DFT results

SrCaGa [Pnma]; r²SCAN; Bader partial charge averaged over Sr sites 1.24 e; Bader partial charge averaged over Ca sites 1.22 e; Bader partial charge averaged over Ga sites -2.46 e
rubidium lutetium double phosphate (Rb3Lu(PO4)2) [P-3m1]; r2SCAN shifted to the HSE06 gap; refractive index perpendicular to the c axis at 589 nm 1.65; index of refraction for c-polarized light (589 nm) 1.64
BiGa2AlO6 [C2/c]; r²SCAN; main component Vzz of the EFG tensor at Bi 27.4 ×10²¹ V/m²; EFG asymmetry (Bi) 0.47; magnitude of e²qQ/h at the Bi site 279 MHz; frequency of the uppermost Bi NQR line 45.7 MHz; main component Vzz of the EFG tensor at Ga 9.52 ×10²¹ V/m²; EFG asymmetry (Ga) 0.41
Y4ZnSeS2 [P2/m]; r²SCAN; stiffness coefficient c46 22.4 GPa
orthorhombic dinickel germanide; r²SCAN; ε′(633 nm) -1.4; absorptive part ε2 of the complex permittivity for 633 nm light 17
Ca4AsNSe [I4mm]; r²SCAN; bulk modulus B0 58 GPa
KAuH2Cl8 [P-1]; r2SCAN+rVV10; electron mass 8° off the [011] direction 5.2 m₀; electron mass 7° off the [01−1] direction 12 m₀; electron effective mass m* along a direction tilted 10° from the reciprocal axis a* 31 m₀
Ta3H2 [C2/m]; r²SCAN; imaginary dielectric function ε2 (interband only) at 0.5 eV 33; imaginary dielectric function ε2 (interband only) at 0.75 eV 29; imaginary dielectric function ε2 (interband only) at 1 eV 27; imaginary dielectric function ε2 (interband only) at 1.25 eV 27; imaginary dielectric function ε2 (interband only) at 1.5 eV 26; imaginary dielectric function ε2 (interband only) at 2 eV 22
Mg5HfIn6 [Immm]; r²SCAN; imaginary dielectric function ε2 (interband only) at 3 eV 16; imaginary dielectric function ε2 (interband only) at 5 eV 3.1
Cs2EuI2Cl2 [I4/mmm]; r2SCAN+rVV10; valence-band effective DOS at 300 K 8.1e+20 cm^-3; splitting between the top valence band and the next same-spin band 0.00 eV
TiMnFeSi [F-43m]; r²SCAN; mean atoms-in-molecules (AIM) basin volume for Ti 8.7 Å3; mean atoms-in-molecules (AIM) basin volume for Mn 11.7 Å3; mean atoms-in-molecules (AIM) basin volume for Fe 12.4 Å3; mean atoms-in-molecules (AIM) basin volume for Si 13.4 Å3
Na2Y(CO3)F3 [Pbca]; r2SCAN shifted to the HSE06 gap; n∞ 1.53; optical dielectric constant 2.35; 589 nm refractive index 1.54; Δn (long-wavelength limit) 0.079; birefringence Δn at 589 nm 0.084; νd 72